Within DFT-r2SCAN, MgRu2O6 [P42/mnm, #136] (at 300 K) is found to have a phonon frequency at which cumulative κ_lat reaches 50% of the total of 85 cm⁻¹ and a phonon frequency at which cumulative κ_lat reaches 90% of the total of 204 cm⁻¹.